Task: estimate the optB88-vdW//r2SCAN+rVV10 result for the reaction HfCl4 → HfCl3* + Cl* at a full inhibitor layer of diethyl sulfide (bound by Et2S → C2H5S* + C2H5*; 2.5 per nm²), less one molecule per cell, on clean (0001) facet of Ru (1.57 nm² of surface per supercell) (remark: not checked against measurements; an unconfirmed saddle).
Answer: energy of the transition state with respect to the separated reactants -2.23 eV, activation barrier from the adsorbed state 0.30 eV and ΔE‡ shift of the TS level by the inhibitor (inhibited − uninhibited, best site on each) 0.02 eV

Q: What does optB88-vdW//r2SCAN+rVV10 give for the reaction O-[C4H12NSi]* + CoCp2 → O-Co(C5H5)* + [C4H12NSi]C5H5 (CoCp2 = bis(cyclopentadienyl)cobalt) at a full inhibitor layer of bis(dimethylamino)dimethylsilane (bound by SiMe2(NMe2)2 + H* → SiC4H12N* + C2H7N; 0.7 per nm²) on methyl-terminated amorphous SiO2 with residual OH (2.8 Si-CH3 and 1.4 OH per nm²), a model of SiOCH (1.45 nm² of surface per supercell) (remark: not checked against measurements; from a constrained structure, not a true saddle; one patch of a glass that a learned potential made; the slab may have a lower form)?
A: The energy of the transition state with respect to the separated reactants is 3.62 eV and the activation barrier from the adsorbed state is 4.43 eV.

Task: estimate the rev-vdW-DF2//r2SCAN+rVV10 result for the reaction O-H* + MoO2Cl2 → O-MoO2Cl* + HCl at a full inhibitor layer of butanoic acid (bound by nPrCOOH + OH* → C4H7O2* + H2O; 4.5 per nm²) on a-Al2O3 with an OH site density of 7.2 sites/nm² (1.11 nm² of surface per supercell) (remark: not checked against measurements; from a constrained structure, not a true saddle; one patch of a glass that a learned potential made; the constraint may raise the top; the slab has a lower form; the true top may be higher).
Answer: energy of the transition state with respect to the separated reactants 2.12 eV and activation barrier from the adsorbed state 2.53 eV

Q: What does ωB97M-V//r2SCAN+rVV10 give for the reaction N-[C4H8O]* + Hf(MeCp)2Me(OMe) → N-Hf(MeCp)2(OMe)* + [C4H8O]Me* (Hf(MeCp)2Me(OMe) = methoxo(methyl)bis(methylcyclopentadienyl)hafnium) at a full inhibitor layer of butanal (bound by butanal → C4H8O*; 0.9 per nm²) on a-Si3N4 with an areal density of 4.3 per nm² for NH2 and 4.3 per nm² for NH (1.16 nm² of surface per supercell) (remark: not checked against measurements; a structure isn't fully relaxed; from a constrained structure, not a true saddle; its edge-sharing tetrahedra may be unusually reactive; one patch of a glass that a learned potential made; the slab has a lower form)?
A: The energy of the transition state with respect to the separated reactants is 3.55 eV and the activation barrier from the adsorbed state is 4.80 eV.

Q: What does rev-vdW-DF2//r2SCAN+rVV10 give for the reaction [C4H7O]* + HfI4 → I* + [C4H7O]HfI3* at a full inhibitor layer of butanal (bound by butanal → C4H7O* + ½ H2; 4.0 per nm²) on bare W(110) (1.48 nm² cell) (remark: not checked against measurements; the top may be a constrained point on the way into the layer)?
A: The energy of the transition state with respect to the separated reactants is 0.13 eV.